First-principles data

## amorphous InGaZnO4 of low density (4.75 g/cm³), O atom (bonded to 3 In and 1 Zn; 2.58 Å from the defect) at an O vacancy (charge +2; the missing O was bonded to 3 In; nearest metals In at 2.2 Å, In at 2.3 Å, In at 2.6 Å, Ga at 3.3 Å and Zn at 3.7 Å)
LAK on r2SCAN geometries results
remark: such values missed their lab check; a learned potential made the glass; includes a lasting rearrangement of the glass; the sign means little, as η is near 1
¹⁷O quadrupole coupling constant (C_Q): 1.83 MHz